Simulation summary

| Compound | Space group | Functional | Result |
|---|---|---|---|
| α-Li₇VN₄ | - | DFT (r2SCAN) | isochoric specific heat capacity (298 K) 1.30 kJ/(kg K) |
| orthorhombic CaNb₂O₄ | #57 | r2SCAN + spin-orbit coupling | intrinsic carrier concentration ni at T = 900 K 1.3e+16 cm^-3 |